formula & space group & functional & remark & energy of mixing ΔE$_{mix}$ (reference states: RbI and RbF, both in space group Fm$\bar{3}$m) [meV/atom] \\
\hline
Rb$_2$IF & P4/mmm, tetragonal & PET-OMAD-S (machine-learned potential) & doubtful: the cell and its end members may not have kept one structure & 239.1 \\
Rb$_4$I$_3$F & Pm$\bar{3}$m, cubic & r²SCAN+D3(BJ) & doubtful: it includes the strain energy of another functional's geometry & 163.7 \\
Rb$_4$IF$_3$ & Pm$\bar{3}$m, cubic & LDA & doubtful: the cell and its end members may not have kept one structure & 317.8 \\